At the rev-vdW-DF2 level, WTaSe₃Te (P3m1) (+2.4% biaxial strain parallel to (0001), zero out-of-plane strain) shows a mean distance to the nearest neighbour of 2.628 Å, a shortest distance from Se to its first shell of neighbours of 2.578 Å and a longest distance from Se to its first shell of neighbours of 2.623 Å.
At the DFT (PBE) level, Ba₂SnTiO₆ (P4/mmm) (in the Sr₂SnTiO₆ lattice) shows a mean distance to the nearest neighbour of 2.150 Å and a mean distance from the Ba site to its 12 nearest neighbours of 2.846 Å.